{"formula": "tetragonal AlCuTe2", "sg": "I-42d, no. 122", "xc": "DFT-PBEsol", "shear modulus [GPa]": 26, "Young's modulus [GPa]": 67}
{"formula": "tetragonal Al3Ge4Ru8Si3", "sg": "P4mm, no. 99", "case": "(001)-oriented surface", "xc": "DFT (r2SCAN)", "surface energy [J/m2]": 1.39}
{"formula": "CeYN2", "sg": "R-3m", "xc": "DFT (r2SCAN)", "volume [Å³/atom]": 15.5}
{"formula": "monoclinic AgGa2KO4", "sg": "Pc, no. 7", "xc": "hybrid DFT (HSE06)", "calculated least direct gap [eV]": 3.19, "calculated band gap with spin-orbit coupling [eV]": 2.87, "density [g/cm³]": 4.96, "energy above competing phases [meV/atom]": 36}